{"formula": "rupture of the silicon–silicon bond in a Si(SiH3)F2-SiH3 cluster representing silicon by HF together with H3O⁺ in aqueous medium", "case": "with 3 extra water molecules treated explicitly, 1 mol L⁻¹ preassembled etchant, via an associative pathway", "xc": "ωB97M-V/SMD//B3LYP-D4", "remark": "this method missed its lab check", "Gibbs energy barrier at 25 °C (largest rise from the reactants or any minimum reached first) [kJ/mol]": 107.1, "log10 of the Eyring rate per bond in s⁻¹ (25 °C, 1 mol/L of preassociated etchant)": -6.0}